Calculated properties

VRe4 (Fmmm) by PET-OMAD-S (machine-learned potential) => E_f 0.09 eV per atom